At the r²SCAN+rVV10 level, a vacuum-separated ZrO₂ (101) slab containing 8 cation planes and constructed from the non-centrosymmetric orthorhombic structure (space group Pca2_1) (c is the polar axis, O adatoms bound as peroxide, 3 per 37 Å² on each surface) (remark: not checked against measurements) shows a layer-averaged cation Bader charge (cation layer 7, numbered from the positive face of the polarisation) of 2.65 e and a layer-averaged cation Bader charge (cation layer 8, numbered from the positive face of the polarisation) of 2.64 e.
According to r²SCAN+rVV10, a vacuum-separated Hf₀.₅Zr₀.₅O₂ (001) slab containing 12 cation planes and constructed from the non-centrosymmetric orthorhombic structure (space group Pca2_1) (P ∥ c, alternating Hf/Zr planes, 2 H₂O(ads) per face and 1 H⁺ moved (P+ face → P− face) per 26 Å²) (remark: not checked against measurements) has a layer-averaged cation Bader charge (cation layer 7, numbered from the positive face of the polarisation) of 2.67 e, a layer-averaged cation Bader charge (cation layer 8, numbered from the positive face of the polarisation) of 2.67 e, a layer-averaged cation Bader charge (cation layer 9, numbered from the positive face of the polarisation) of 2.67 e, a layer-averaged cation Bader charge (cation layer 10, numbered from the positive face of the polarisation) of 2.67 e, a layer-averaged cation Bader charge (cation layer 11, numbered from the positive face of the polarisation) of 2.67 e and a layer-averaged cation Bader charge (cation layer 12, numbered from the positive face of the polarisation) of 2.68 e.
At the r²SCAN+rVV10 level, a free-standing (100) film of 7 cation layers cut from antipolar orthorhombic (Pbca) HfO2 (indexed on a 10.0 × 5.2 × 5.0 Å cell, bare) (remark: not checked against measurements) shows a cation Bader charge averaged over cation layer 7 (layer 1 at the face with the higher vacuum level) of 2.59 e.